Calculated properties

* Ca₂Cu₄GaSi₃ (P4̄m2), neutral silicon vacancy defect (4-fold site), 30-atom cell, from the pure elements: vdW-DF-cx (remark: doubtful: it includes the strain energy of another functional's geometry) defect formation enthalpy ΔHf 1.7 eV
* Rh₈Al (I4/mmm): DFT-r2SCAN formation energy -0.2 eV atom⁻¹
* Cd2OS (Cmc21): DFT-r2SCAN unit cell dimension a 3.659 angstrom, b 13.64 angstrom, lattice parameter c 6.089 angstrom
* Zn25Cd2 (P1), middle pair: HSEsol DOS within ~0.4 eV of EF 0.182 states/eV per atom
* TaMo2N3 (P-31m), (10-10) surface, 12.9 Å film: DFT-HSE06 (remark: doubtful: it includes the strain energy of another functional's geometry) surface energy 2.7 J m-2
* LaCu₆Si₂ (P4/mmm), neutral copper vacancy defect (8-fold site), 36-atom cell, from the pure elements: DFT-r2SCAN defect formation enthalpy ΔHf 0.8 eV
* SrScAgTe₃(001) surface (P2₁/m), 9.5 Å film: DFT-r2SCAN calculated E_gap 1.3 eV
* monoclinic BaBiO₃ (C2/m), arsenic dopant on a bismuth site (site 1 of 2), 25% As: DFT-PBEsol DOS within ~0.4 eV of EF 0.018 states/eV per atom
* HfTa₂Se₆ (C2/m), two-dimensional crystal, 1 layer: rVV10 DOS within ~0.2 eV of EF 0.560 states/eV per atom
* PtSiS, thin film exposing the (100) face, about 9 Å thick, with Se for the outermost S: DFT-PBEsol electron affinity χ 4.7 eV
* V3Te2 (I4/mmm), sheet, 3 layers: rVV10 WF 4.0 eV
* Rb₂PdO₂ (Immm), nitrogen dopant on an oxygen site, 1 in 14: DFT-r2SCAN energy of substitution 3.5 eV
* ZrNbO₄(001) surface (C2/m), 6.4 Å film: r2SCAN-L (remark: doubtful: it includes the strain energy of another functional's geometry) surface energy 1.0 J m-2
* CaNi4Ge6 (I-42m): MACE-MPA-0 (machine-learned potential) cell volume per atom 16 Å³/atom
* Bi₂O₂Se (I4/mmm), cadmium dopant on a bismuth site, 1 in 10: r2SCAN+D4 energy of substitution 0.7 eV
* Al₃P₂As (P4̄m2), neutral aluminum vacancy defect (site 1 of 4), 48-atom cell: DFT (LDA) calculated largest energy gap near the Fermi level 0.915 eV, calculated HOMO-LUMO gap 0.000 eV